DFT results

formula; case; theory; remark; result
amorphous SiO2 with 4.1 OH per nm²; "Cl atom (in a molecule with no bond to the surface; bonded to Si; accepting 2 H bonds from O) of intact adsorbed SiMe3Cl, coverage 0.69 per nm²"; HSE06 ΔSCF on r2SCAN+rVV10 geometries; "not checked against measurements; one small patch, and a learned potential made the glass; the surface is metastable, as it has a lower form"; shift in chlorine 2p3/2 binding energy from that of chlorine bonded to silicon in trimethylchlorosilane (TMCS) vapor 0.10 eV
Ir(111), with a quarter layer of O in fcc hollows (2×2); "Cl atom (in CH3AlCl; bonded to Al) of reacted AlMe2Cl (split into CH3AlCl (on Ir and O) and CH3 (on O)), coverage 0.98 per nm²"; PBEsol ΔSCF on r2SCAN+rVV10 geometries; "not checked against measurements; other products may be lower"; core-level Cl 2p3/2 binding-energy shift (relative to Cl bonded to Al in gaseous AlMe2Cl, after adding the adsorbate-free surface's work function) -1.17 eV
adsorbate-free Mo(110); "Cl atom (in Cl3Ti; bonded to Ti, and to 2 Mo of the surface; Cl-Ti 2.46 Å, Cl-surface Mo 2.56 to 2.87 Å) of the adsorbed product of the step TiCl4 → TiCl3* + Cl*, coverage 0.89 per nm²"; RPBE ΔSCF on r2SCAN+rVV10 geometries; "not checked against measurements; the product may have lower forms"; ΔBE(Cl 2p3/2) vs. Cl bonded to Ti in TiCl4(g) (adsorbate-free surface work function Φ added) -2.20 eV
clean m-HfO2(-111); Cl atom (bonded to B) of intact adsorbed BCl3, coverage 0.76 per nm²; PBEsol ΔSCF on r2SCAN+rVV10 geometries; not checked against measurements; ΔBE(Cl 2p3/2) vs. Cl bonded to B in BCl3(g) -2.56 eV